Calculated properties

compound, case, functional, QTAIM charge of the reacting Ru atom at the transition state [e], QTAIM charge of the reacting C atom at the transition state [e], QTAIM charge of the reacting H atom at the transition state [e]
clean Ru(0001) surface, "reaction Ru(EtCp)2 → C14H17Ru* + H* (by C-H scission; Ru(EtCp)2 = bis(ethylcyclopentadienyl)ruthenium) at a full inhibitor layer of trichloro(propyl)silane (bound by Si(nPr)Cl3 → SiC3H7Cl* + 2 Cl*; 1.3 per nm²), less one molecule per cell,, in-plane cell area 1.57 nm²", r2SCAN+rVV10, 0.13, -0.29, -0.04